{"compound": "an NbOI2-type monolayer of NbOFCl (Cl and F on alternate bridges, with the metals paired across Cl)", "system": "relaxed from a polar start", "method": "r2SCAN+rVV10", "remark": "not checked against measurements; another form is lower than the polar one", "min. Nb-O bond length (Nb CN 6) [Å]": 1.82, "longest Nb–O bond length (6-fold coordinated Nb) [Å]": 2.03, "Nb–F distance, CN(Nb) = 6 [Å]": 2.10, "Nb–Cl distance, CN(Nb) = 6 [Å]": 2.43}